According to HISS + one-dimensional multiphonon theory with HSE06 coupling, Be on Si's site in 3C-SiC [F-43m] (net spin 1 μB at charge -1 and 0 μB at charge -2) (remark: from an extrapolated curve; other routes probably dominate; such values missed their lab check badly, and real capture can be far faster) has a hole capture cross-section σp at 300 K via direct multiphonon emission, defect charge q = -2 before capture of 5e-15 cm².